K2Na5 (No. 15) / r2SCAN meta-GGA / net magnetization: 0.00 μ_B/atom
Gd4Al4O11 (No. 6) / r2SCAN meta-GGA / net magnetization: 0.00 μ_B/atom
Hf2ZrN4 (C2/m), neutral N vacancy, N-rich / r2SCAN meta-GGA / defect formation energy: 3.03 eV
Ti2ON2 (No. 1), Lu_Ti / the study of a defect (r2SCAN, against HSE06's band edges) / energy of formation of the defect with the Fermi energy at the gap centre, in the growth limit that favours it: 2.23 eV
LiAl31 (No. 221), dilute-limit Li incorporation / r2SCAN meta-GGA / solution energy E_sol of the solute: -0.23 eV / dopant ΔH_sol at saturation: 0.16 eV / change in supercell volume induced by a single dopant atom: 0.2 Å3 / dopant–vacancy binding energy: -0.08 eV
Sr8Pt8Te8SO47 (No. 1) / r2SCANh / theoretical Eg (with SOC): 3.36 eV / density: 6.58 g/cm3 / decomposition energy (negative if stable): 67 meV per atom
monoclinic BiScO3 / DD-r2SCANH with spin-orbit coupling / DD-r²SCANH direct–fundamental gap difference Eg,dir − Eg: 0.16 eV
Mg2InAsN4 (Pmn21) / a calculation of effective masses (r2SCAN on HSE06's structure, without spin-orbit coupling) / conduction-band density of states effective mass: 0.22 mₑ / hole density-of-states effective mass: 3.56 mₑ / average effective mass of holes: 2.06 mₑ / minimum energy separation to the next conduction band for states near the CBM: 1.87 eV / m*e along the lightest axis: 0.19 mₑ / m*e along the heaviest axis: 0.25 mₑ
V5CAs3(0001) slab (No. 193) / BEEF-vdW, on RPBE's structures / CO adsorption energy (BEEF-vdW): -1.15 eV
Zn4BeS5 (No. 119) / r2SCAN+rVV10 / theoretical band gap Eg: 3.10 eV
Mg2Ni3O8 (No. 12), W_Ni / the study of a defect (r2SCAN, against HSE06's band edges) / energy of formation of the defect with the Fermi energy at the gap centre, in the growth limit that favours it: 1.50 eV
Sc2SnN (No. 194) / HSE06 hybrid DFT / theoretical band gap Eg: 0.00 eV
Fe6CoAl (No. 123) / r2SCAN meta-GGA / largest site-resolved magnetic moment: 2.81 μ_B / μ0M: 2.15 T / absolute DOS spin polarization at EF: 22 % / FM stabilisation energy against the most favourable competing order: 202 meV per magnetic atom
Zn2Si2As3P (C2) / r2SCAN meta-GGA / E_form: -0.31 eV atom⁻¹
BaZn(CO3)2 (No. 148) / r2SCAN meta-GGA / B0: 81 GPa
wolframite-type MgMoO4 (P2/c), Zr on Mg's site / the study of a defect in HSE06 (with r2SCAN's lattice and size correction) / HSE06 energy separation between the deepest defect level and the nearest band edge: 1.07 eV
Ca2ZnAs2 (Cmc21), (001) surface / r2SCAN meta-GGA (remark: may be polar) / γ_surf: 0.86 J m⁻²
CsNaCdS2 (I-4m2), neutral S vacancy, S-rich / HSE06 hybrid DFT / defect formation energy: 3.14 eV
BaPd3Au2(30-31) slab (No. 191) / r2SCAN meta-GGA / vacuum work function: 3.84 eV
ordered NiSn0.0625Si0.9375O3 (No. 1) / r2SCAN+U / m*e along the lightest axis: 48.28 mₑ / CB to CB+1 separation ΔE at the CBM k-point: 0.06 eV / minimum energy separation to the next conduction band for states near the CBM: 0.02 eV / splitting between the spin-up and spin-down conduction band minima: 0.01 eV / lowest hole effective mass in any crystal direction: 4.83 mₑ / vertical energy spacing from the valence band edge to the next band below: 0.16 eV
Er7Ni2Te2(013) slab (No. 44), non-spin-polarized / r2SCAN+rVV10 / γ_surf: 1.12 J m⁻²
HfVMo (Imma) / r2SCAN meta-GGA / density: 10.62 g/cm3 / decomposition energy (negative if stable): -15 meV per atom / cohesive energy of the solid: 5.70 eV atom⁻¹ / density of states at the Fermi energy: 1.11 per eV per atom
calcite-type InBO3 / the study of doping limits (r2SCAN+rVV10, against HSE06's band edges) / depth of the n-type pinning level below the bottom of the conduction band: -0.67 eV
BaSiN2 (No. 64), gap: HSE06, wavelength: 589, thickness: 500 / r2SCAN with independent particles and HSE06's gap, at long wavelengths / zero-frequency IPA refractive index n(0): 2.16 / zero-frequency birefringence at the independent-particle level: 0.024
SrZn2P2 (No. 164) / r2SCAN meta-GGA / G: 47 GPa / elastic modulus: 115 GPa
Ag2Zn(CO3)2 (No. 148) / derived from HSE06, and from the study of doping limits (r2SCAN, against HSE06's band edges) / energy difference between the n-type and p-type doping limits: 1.43 eV
Pd7Se2 (No. 14) / r2SCAN+rVV10 / B0: 155 GPa
WSiO5 (C2/c) / r2SCAN meta-GGA / G: 61 GPa / elastic modulus: 148 GPa
CdIn2SiN4 (No. 121) / DD-r2SCANH with spin-orbit coupling / theoretical band gap Eg: 1.78 eV
Ba8Sr7Bi8In8TiO48(010) slab (No. 1) / r2SCAN meta-GGA (remark: may be polar) / γ_surf: 0.95 J m⁻²
LaIr3Ge2 (No. 191) / r2SCAN+rVV10 / net magnetization: 0.00 μ_B/atom
Sr2CrNbO6 (Fm-3m) / r2SCAN meta-GGA / μ0M: 0.00 T